Computed values

1. Co₃CuAl₂ (P4mm), (1 1 0)-oriented surface, t_film = 3.9 Å: r2SCAN+rVV10 (remark: doubtful: it includes the strain energy of another functional's geometry) surface energy 1.95 J m-2
2. Zr₄TiZn (Cmmm), (1 0 0)-oriented surface, t_film = 10.8 Å: hybrid DFT (HSE06) (remark: doubtful: it includes the strain energy of another functional's geometry) surface energy 1.60 J m-2
3. ThAsS (P4/nmm), (101) surface, 7.2 Å film: PET-OMat-S (machine-learned potential) surface energy 0.78 J m-2
4. MnPtGe (P6̄m2), (112̄0)-oriented surface, t_film = 10.6 Å: MS-B86bl (remark: doubtful: it includes the strain energy of another functional's geometry) surface energy 1.33 J m-2
5. In3Sb2 (P-3m1), (10-10) surface, 17.0 Å film: hybrid DFT (HSE06) (remark: doubtful: it includes the strain energy of another functional's geometry) surface energy 0.35 J m-2
6. FeRhPdZn (F4̄3m), (1 1 0)-oriented surface, t_film = 8.4 Å: HISS (remark: doubtful: it includes the strain energy of another functional's geometry) surface energy 1.47 J m-2
7. GaAl₄P₄As (Cm), (0 1 0)-oriented surface, t_film = 7.8 Å: r2SCAN+D4 (remark: doubtful: it includes the strain energy of another functional's geometry) surface energy 1.08 J m-2
8. Y₂Ni₂Ga (Immm), (1 0 0)-oriented surface, t_film = 6.2 Å: HSE12s (remark: doubtful: it includes the strain energy of another functional's geometry) surface energy 1.42 J m-2